DFT results

## sodium gadolinium sulfide (NaGdS2) in No. 166
r2SCAN+rVV10 results
formation energy: -2.11 eV atom⁻¹